Simulation summary

We ran rev-vdW-DF2 on cyclo[C(CH2CH3)CH(O)CHCHCH](ads) + O(ads) → cyclo[C(CHCH3)CH(O)CHCHCH](ads) + OH(ads) on Rh(100) and found that its C-H separation at the saddle point for the dissociating bond is 1.36 Å, its hydrogen-oxygen distance in the activated complex (bond being formed) is 1.20 Å, its TS imaginary mode frequency with a frozen slab (absolute value) is 1265 1/cm, its net Bader charge on the adsorbate in the activated complex is -1.12 e and its ZPE correction to E_a,fwd is -0.11 eV.